First-principles data

[r2SCAN] near-interface Si dangling bond (back bonds to two Si, one O) with Cl added, HfO2/SiO2 on Si(001), 0.5 Å deep in Si, interface 4, bottom Si(001)/SiO2 interface (remark: one site in one model; the site was built around H, so may be tight; a lower structure may be missing; not checked against measurements): passivation reaction energy (negative if exothermic) exchanging atoms with Cl2 molecules (Fermi level at mid-gap of Si) = -3.18 eV, passivation reaction energy (negative if exothermic) from HCl, releasing 1/2 H2 (Fermi level at mid-gap of Si) = -2.21 eV